First-principles data

formula  case  method  remark  O 1s core-level binding energy (CLBE, from the surface's pre-adsorption vacuum level, aligned to one measured peak) [eV]  binding energy offset of the oxygen 1s photoemission peak from the substrate's own peak [eV]  initial-state part of BE(O 1s) − BE(substrate O 1s) [eV]  core-hole screening contribution to the O 1s BE shift relative to the substrate signal [eV]
HfO2 (amorphous, 6.7 surface OH per nm²)  O atom (bonded to H and C, and to Hf of the surface) of intact adsorbed tBuOH, coverage 0.84 per nm²  r2SCAN ΔSCF on r2SCAN+rVV10 geometries  its lab check passed, but had no case like this; one small patch, and a learned potential made the glass  537.97  3.63  2.24  1.39